| crystal | system | theory | remark | E_form using CH4 gas and H2 gas as references [eV] | ΔΔE_ads vs. clean surface (positive = weaker binding) [eV] |
|---|---|---|---|---|---|
| cyclo[C(C)CCHC(CC)CHCH] adsorbed on Ru(0001) precovered with 9.8 O per nm² | 1.02 nm² cell | r²SCAN+rVV10//rev-vdW-DF2 | the same calculation in rev-vdW-DF2 missed its lab check on clean surfaces; the layer rearranges into a higher form than its reference, and a lower one may exist | 14.75 | 3.61 |